First-principles data

Ag2AsPS4 [P1] by r2SCAN+rVV10 => calculated V(∂E_g^dir/∂V) 1.36 eV, bulk modulus B 20.6 GPa
MgCrP2O7 [P-1] by r2SCAN+U => calculated V(∂E_g^dir/∂V) 2.88 eV, slope of ln(magnetic moment) vs. ln(volume) 0.03, bulk modulus B 49.4 GPa